First-principles data

optB88-vdW//rev-vdW-DF2 gives the reaction AlH(Me-amd)* → Al(Me-amd)* + H* on Al-terminated RuAl(100) (Me-amd: N,N'-dimethylacetamidinate) (remark: this method puts whole depositions too far uphill) a reaction energy (each species adsorbed separately) of 0.29 eV.